Al3Ni3Zr2Hf in No. 38 | SevenNet-l3i5 (machine-learned potential) | atomic volume: 15.9 Å³/atom
MoSiC2 in No. 115, V(Si)^0 center, supercell size: 32 atoms, reference: pure elements | DFT-LDA (remark: doubtful: it includes the strain energy of another functional's geometry) | formation energy: 2.48 eV
InBP2 in R3m, (11-20) surface, 3.6 Å film | PBE+D3(BJ) (remark: doubtful: it includes the strain energy of another functional's geometry) | surface energy σ: 0.38 J m⁻²
MnCrNb2P2(100) slab in No. 31, 3.5 Å thick layer | GGA-PBEsol | density of states within about 0.2 eV of the Fermi energy: 0.846 states/eV per atom | degree of spin polarisation around EF: 3.31 % | largest on-site spin moment: 0.873 μB